Formula; Space group; Theory; Result
rhombohedral Ga4Ir2RuLa; R-3m; r²SCAN; "field gradient Vzz (La) 0.34 ×10²¹ V/m²; quadrupole coupling size (La) 1.71 MHz; highest NQR line (La) 0.367 MHz"
hexagonal Au2Ba; P6/mmm; r²SCAN; "field gradient Vzz (Au) 26.7 ×10²¹ V/m²; field gradient's asymmetry (Au) 0.00"
monoclinic RhMnSbO6; C2/c; r²SCAN+U; "field gradient Vzz (Mn) -3.12 ×10²¹ V/m²; field gradient's asymmetry (Mn) 0.50; quadrupole coupling size (Mn) 24.9 MHz; highest NQR line (Mn) 7.16 MHz; field gradient Vzz (Rh) 6.54 ×10²¹ V/m²; field gradient's asymmetry (Rh) 0.23"
monoclinic IrMgBi2O6; P21/c; r²SCAN; "field gradient Vzz (Ir) -20.6 ×10²¹ V/m²; field gradient's asymmetry (Ir) 0.53; quadrupole coupling size (Ir) 407 MHz; highest NQR line (Ir) 213 MHz"
orthorhombic IrBaH5; Pna21; r²SCAN; "field gradient Vzz (Ir) -28.4 ×10²¹ V/m²; field gradient's asymmetry (Ir) 0.23"
tetragonal PtRhTa2; P4/mmm; r²SCAN; "field gradient Vzz (Ta) -2.35 ×10²¹ V/m²; field gradient's asymmetry (Ta) 0.23; quadrupole coupling size (Ta) 180 MHz"
orthorhombic Au2Ag2Mg7; Imm2; r²SCAN; "field gradient Vzz (Au) 5.34 ×10²¹ V/m²; field gradient's asymmetry (Au) 0.83; quadrupole coupling size (Au) 70.7 MHz; highest NQR line (Au) 39.2 MHz"
orthorhombic PtZrMg; Pnma; r²SCAN; "field gradient Vzz (Pt) 11.3 ×10²¹ V/m²; field gradient's asymmetry (Pt) 0.79"
tetragonal AuIr4Y5; P4/mmm; r²SCAN; "field gradient Vzz (Au) 5.40 ×10²¹ V/m²; field gradient's asymmetry (Au) 0.00; quadrupole coupling size (Au) 71.4 MHz; highest NQR line (Au) 35.7 MHz"
Ba2AuSn; P21/m; r²SCAN; "field gradient Vzz (Au) 37.9 ×10²¹ V/m²; field gradient's asymmetry (Au) 0.77; quadrupole coupling size (Au) 502 MHz; highest NQR line (Au) 275 MHz"
monoclinic Au2Pd2Ti; C2/m; r²SCAN; "field gradient Vzz (Au) -6.77 ×10²¹ V/m²; field gradient's asymmetry (Au) 0.26; quadrupole coupling size (Au) 89.5 MHz; highest NQR line (Au) 45.3 MHz"
ScHfIr4Si2; Amm2; r²SCAN; "field gradient Vzz (Hf) -5.97 ×10²¹ V/m²; field gradient's asymmetry (Hf) 0.04"
orthorhombic Sn4IrRuMg2; Amm2; r²SCAN; "field gradient Vzz (Ir) -8.15 ×10²¹ V/m²; field gradient's asymmetry (Ir) 0.19"
tetragonal Sn4AuIr; P4/mmm; r²SCAN; "field gradient Vzz (Ir) 3.02 ×10²¹ V/m²; field gradient's asymmetry (Ir) 0.00; quadrupole coupling size (Ir) 59.6 MHz; highest NQR line (Ir) 29.8 MHz; field gradient Vzz (Au) -2.22 ×10²¹ V/m²; field gradient's asymmetry (Au) 0.00"
orthorhombic Al2ZnPdIr2Zr3; Amm2; r²SCAN; "field gradient Vzz (Ir) 42.1 ×10²¹ V/m²; field gradient's asymmetry (Ir) 0.14; quadrupole coupling size (Ir) 830 MHz; highest NQR line (Ir) 416 MHz"
orthorhombic OsTm2B6; Pbam; r²SCAN; "field gradient Vzz (Os) 6.26 ×10²¹ V/m²; field gradient's asymmetry (Os) 0.79; quadrupole coupling size (Os) 130 MHz; highest NQR line (Os) 71.5 MHz"